{"compound": "hafnium nitride (Hf3N2)", "space_group": "R3m", "method": "r²SCAN", "DOS at EF with SOC [per eV per atom]": 0.47, "E_coh with spin-orbit coupling [eV per atom]": 7.03}
{"compound": "La2Co intermetallic", "space_group": "C2/m", "method": "r2SCAN+rVV10", "ħω_p [eV]": 2.84, "root mean square (RMS) electron velocity on the Fermi surface [×10⁵ m/s]": 3.80, "λ × ρ0 [×10⁻¹⁶ Ω m²]": 24.8, "lowest free-carrier plasma energy [eV]": 1.79, "largest intraband plasma frequency [eV]": 3.59, "figure of merit ρλ along the optimal transport axis [×10⁻¹⁶ Ω m²]": 17.0}